Computed values

When In8N5Sb3 [Pm] is calculated with PET-MAD-S 1.6 (machine-learned potential), the enthalpy of formation is 0.14 eV atom⁻¹.

When gamma-silver sulfoiodide is calculated with PBE+D3(BJ), the enthalpy of formation is -0.17 eV atom⁻¹.

When HfTi5N6 [P-1] is calculated with r2SCAN meta-GGA, the enthalpy of formation is -1.93 eV atom⁻¹.

We ran PET-OMAD-S (machine-learned potential) on V2SiC [P4/mmm] and found that its enthalpy of formation is 0.15 eV atom⁻¹.

Measurements on GeSe (Pnma) find a formation enthalpy of -50.3 kJ/mol, or -0.261 eV/atom (298.15 K, fluorine combustion calorimetry). We ran rev-vdW-DF2 on germanium monoselenide [Ibam] and found that its enthalpy of formation is -0.15 eV atom⁻¹.

We ran DFT (PBE) on SrCo2P2 [I4/mmm] (remark: doubtful: it includes the strain energy of another functional's geometry) and found that its enthalpy of formation is -0.82 eV atom⁻¹.

When rhombohedral caesium germanium iodide is calculated with MS2 (remark: doubtful: it includes the strain energy of another functional's geometry), the enthalpy of formation is -1.00 eV atom⁻¹.

When SrAg2Sn2 [I4/mmm] is calculated with PET-OMAD-S (machine-learned potential), the enthalpy of formation is -0.39 eV atom⁻¹.